Simulation summary

When a shorted metal-ferroelectric-metal structure of Pca2_1 HfO2(001) with W(110) as top and bottom electrodes (8 cation planes thick, bcc W strained to fit the film, abrupt single-domain model, polarization counted from cubic fluorite, polarized from bottom to top, with one O moved from the film's outermost layer into the electrode at the top interface, one per 79 Å², neutral cell) is calculated with r2SCAN+rVV10 (remark: not checked against measurements), the electron donation from the defect to the bottom electrode (BE) atoms by Bader partitioning is -0.03, the excess Bader electron count due to the defect, summed over the top electrode's own atoms is -0.40, the Bader charge on the moved O atom is -1.18 e and the moved O depth into the electrode from its first metal plane is 1.18 Å.